Computed values

According to r2SCAN, V_O defect in the interface region of a-Al2O3 on a-In3GaZn2O8 (within a-Al2O3, 0.4 Å beyond interface 1, first shell of 3 Al) (remark: one site in one model; shallow levels aren't counted; a lower structure may be missing) has a stable charge across the gap of amorphous In3GaZn2O8 of 2 e.
At the r2SCAN level, Sn_In defect near the interface between amorphous HfO2 and the amorphous In3GaZn2O8 beneath it (in the amorphous In3GaZn2O8, 1.5 Å away from interface 1) (remark: one site in one model; shallow levels aren't counted) shows a stable charge across the gap of amorphous In3GaZn2O8 of 1 e.